Simulation summary

Q: What does rev-vdW-DF2 give for Cu3 S1 Se3 Ta1 (R3m, #160) (remark: doubtful: it includes the strain energy of another functional's geometry)?
A: The energy of mixing from Cu3TaS4 and Cu3TaSe4 in the P-43m structure is -4.673 meV/atom.